According to r2SCAN+rVV10, a Ti atom (bonded to 4 O, and to Ir of the surface) of intact adsorbed Ti(OMe)4 on clean (111) surface of iridium (at a coverage of 0.98/nm²) has a Ti-O bond length (min) of 1.80 Å, a maximum Ti–O bond length of 2.03 Å, a bond length between adsorbate Ti and surface Ir of 2.43 Å and a height h above the top non-H atom of the adsorbate-free slab of 2.2 Å.